First-principles data

## H-terminated Si(100)-(2×1) (one H per dimer atom), ordered monolayer of the alkene C10H20 (Si-H* + R-CH=CH2 → Si-CH2CH2R*, R = octyl), 3.38 molecules per nm², 2 per cell
rev-vdW-DF2 results
remark: this kind of calculation missed its lab check; such changes were mostly too negative
change in work function on coating (the step in the vacuum level, with no band bending): -0.71 eV

## interfacial S in the Ru(0001)/Ti-TiN(111) coincidence interface (Ti-terminated TiN), one solute atom per 1.01 nm², matched at 16:13 surface cells, rotated by 13.9°, TiN strained by 0.3% and 0.3%
RPBE results
remark: the same calculation in r2SCAN missed its lab check; an idealized interface, with no sites tried inside the TiN; the conductor would break within itself first
Rice-Wang change in the work of separation per solute atom (negative if embrittling) (solute on the Ru fracture surface): -2.81 eV

## HfO₂, tetragonal, S.G. P42/nmc, cation sites 12.5% Sc and 12.5% Ta, stress-free, one quasi-random Hf24Sc4Ta4O64 cell
r2SCAN+rVV10 results
remark: not checked against measurements; the tetragonal cell is distorted, and is tetragonal only on average
shortest edge of the pseudocubic cell: 5.040 Å
middle edge of the pseudocubic cell: 5.044 Å
longest edge of the pseudocubic cell: 5.190 Å

## anatase polymorph of TiO₂ with substitution of 2 Ti by Sc and 2 O by Cl in every 8 formula units, lowest arrangement found, stress-free
PBEsol results
remark: the same calculation in r2SCAN+rVV10 missed its lab check; these methods wrongly put other TiO2 phases below rutile
energy relative to the rutile phase: -16.8 meV per formula unit

## AlN(10-10), with one F on each top Al and one H on each top N, etch step *AlF + *NH + HF(g) + H2O(g) → *AlF-F + *NH-H + H2O(g) (HF splitting its H-F bond over AlF and NH, with H2O as the proton's relay), 0.93 nm² cell
r2SCAN+rVV10 results
remark: not checked against measurements
co-adsorption energy of both molecules before reaction (negative if bound): -1.27 eV
reaction energy (from the separated reactants to the separated products): 0.85 eV
reaction energy (from the separated reactants to the adsorbed products, before desorption): 0.16 eV
desorption energy of the gaseous product: 0.69 eV

## C at the (11-21)[1-100] symmetric tilt grain boundary in hcp Ru, one solute atom per 0.84 nm²
PBEsol results
remark: only its sign in r2SCAN was checked against measurements
Rice-Wang change in the work of separation per solute atom (negative if embrittling) (solute at its most stable site on either fracture surface): -1.34 eV

## GaN(0001), with OH on three in four of the top Ga atoms and H2O on the rest, reaction O-H* + HfCl4 → O-HfCl3* + HCl (first ligand exchange), 1.05 nm² cell
transition-state theory on RPBE//r2SCAN+rVV10 results
remark: r2SCAN+rVV10 missed its lab check on barriers; other bonds change too; the polar slab has an unscreened field
log10 of the rate constant of crossing the barrier in s⁻¹ (from the adsorbed state, 100 °C): 1.8

## Al_Si defect in the first atomic layer of Si-terminated t-MoSi₂(112)
rev-vdW-DF2 results
height of Al above the clean surface's top atoms: 0.10 Å
displacement of Al from the lattice site: 0.17 Å
distance from Al to the nearest Si: 2.56 Å
distance from Al to the nearest Mo: 2.57 Å
Bader charge of Al: 1.16 e
largest displacement of a host atom: 0.09 Å

## reaction Ge(NH₂)₃(g) + e⁻ → Ge(NH₂)₂⁺(g) + NH₂(g) + 2e⁻
r2SCAN-D4//ωB97X-D3(BJ) results
remark: not checked against measurements
thermochemical threshold energy at 0 K: 9.98 eV

## gas-phase ion-pair formation e⁻ + EtSH → CH2CH2SH⁺ (rearranged) + H⁻ + e⁻, parent molecule: ethanethiol
PBE0-D3(BJ)//ωB97X-D3(BJ) results
remark: not checked against measurements
thermochemical threshold energy at 0 K: 10.22 eV

## bilayer of WSSe (S-W-Se from the bottom) on WSSe (Se-W-S from the bottom) with its upper layer shifted 7/12 of the cell's long diagonal from AbA AcA stacking, sites lettered from the bottom, anions in capitals, AbA BaB is at 1/3
r2SCAN+rVV10 results
remark: not checked against measurements
energy relative to AbA BaB stacking: 17.97 meV per unit cell
interlayer spacing between the facing atomic planes: 3.195 Å

## Si₃₂P₄O₇₄ supercell representing PSG with Si/P = 8, reaction Si-O + NH3 → Si-NH2 + H-O of one molecule with one Si-O bond, at one 1.62 Å bond picked as typical, with the attacked Si bonded to 4 O, and the leaving O to 2 Si at an angle of 131° to the bond
transition-state theory on r2SCAN+rVV10 results
remark: not checked against measurements; the glass is a bond-switching model; may be several orders of magnitude too high; no tunnelling or back reaction
log10 of the rate constant in s⁻¹ (once the molecule is beside the bond, 25 °C): -20.0
log10 of the rate per bond in s⁻¹ (in equilibrium with the gas at 1 bar, 25 °C): -23.5

## the asymmetric 22.6° grain boundary (13 -11 3)/(7 13 -9) (Σ13) in bcc Mo
PBEsol results
remark: not checked against measurements
grain boundary energy: 2.06 J/m²

## reaction Ni(iPr-amd)2* → Ni(CH3CH(CH3)NC(CH3)NC(CH3)CH3)(iPr-amd)* + H* on Al/Ni-terminated NiAl(110) precovered with 0.6 iPr-amd per nm², 1.64 nm² cell, iPr-amd: N,N'-diisopropylacetamidinate
RPBE//rev-vdW-DF2 results
remark: the reactant is unbound in this method, so this means little
activation barrier from the adsorbed reactant: 1.75 eV

## the reaction HCHO* → HCO* + H* on Si-terminated NiSi2(111)
rev-vdW-DF2 results
C-H distance in the transition state (breaking bond): 1.60 Å
magnitude of the transition state's imaginary frequency (rigid slab): 870 cm-1
net Bader charge on the adsorbate in the transition state: -1.26 e
zero-point correction to the forward barrier: -0.15 eV

## the transition state of the gas-phase reaction Hf(CH3)2Cp2 + Si(OH)(OSiH3)3 → Hf(CH3)Cp2(OH) + Si(CH3)(OSiH3)3, singlet path; second reactant: a molecular model of a lone silanol; surface modeled: silica
ωB97X-D3(BJ) results
magnitude of the imaginary frequency: 223 cm-1
total Hirshfeld charge on the first reactant's atoms: 0.06 e